Calculated properties

At the AM05 level, ZrRuZn2 intermetallic (No. 123) shows a formation energy of -0.23 eV/atom.